DFT results

Bi2 S2 Se1 in R3m, no. 160; r2SCAN+D4; D_calc: 6.76 g/cc; energy relative to competing phases: 40 meV/atom
As2 Au3 Rb3 in R-3m, no. 166; r2SCAN+rVV10; D_calc: 7.09 g/cc; energy relative to competing phases: -66 meV/atom; cohesion energy: 3.05 eV/atom